- Ge-H scission by OH⁻ (aq., Ge(SiH3)F2-H cluster for SiGe), 3 additional explicit water molecules, 1 M etchant, associative mechanism: ωB97M-V/SMD//B3LYP-D4 (remark: this method missed its lab check) electronic energy of adduct IM1 with respect to the separated reactants -123.7 kJ mol⁻¹, electronic energy of the bond-cleaved second intermediate (new substituent at the center) measured from the reactants at infinite separation 13.4 kJ mol⁻¹, E_elec(TS3, H transfer) − ΣE_elec(isolated reactants) 18.2 kJ mol⁻¹, E_elec(PC) rel. to isolated reactants -126.6 kJ mol⁻¹